DFT results

At the r²SCAN+rVV10 level, Tl2AgAsS4 (C2/c) shows a magnetization M of 0.0 μB/atom.